Au3IrMg4 in P4/mmm; DFT (r2SCAN); N(E_F) 0.25 per eV per atom
KMo2O2Cl6 in C2/m; r²SCAN+U+rVV10; N(E_F) 0.20 per eV per atom
B12FeH12 in P-1; r²SCAN+rVV10; formation energy per atom -0.14 eV/atom
Hf3N4 in Fd-3m; hybrid DFT (HSE06); calculated VBM–CBM gap 1.93 eV [measured: Hf3N4 (cubic Th3P4 type, I-43d): band gap 1.8 eV (nearly direct; spectroscopy combined with theory, soft X-ray spectroscopy)]
AgCl4F in C2/c; r²SCAN+rVV10; energy above the convex hull 138 meV atom⁻¹; cohesive energy 2.00 eV/atom; density 3.01 g/cm3
RbNa2BiF6 in R3; DFT (r2SCAN); 2p orbital population per F atom (occupied states) 5.7; occupied F 2p band center relative to the valence band maximum -2.06 eV
2H-LiNbSe2; DFT (r2SCAN); m_e* (DOS) 2.0 m₀; effective DOS N_c (T = 300 K) 6.9e+19 cm⁻³; CB1–CB2 separation 0.49 eV; effective mass of holes 0.66 m₀; hole DOS effective mass 0.66 m₀; N_V (300 K) 1.3e+19 cm⁻³
Ba3Mg2Sb4 in C2/m; r²SCAN+rVV10; DOS at E_F with SOC 0.10 per eV per atom